compound  theory  remark  thermochemical reaction threshold ΔE(0 K) [eV]
gas-phase ion-pair formation e⁻ + Co(MeCp)H → CoH⁺ + MeCp⁻ + e⁻  ωB97M-V//ωB97X-D3(BJ)  not checked against measurements  9.58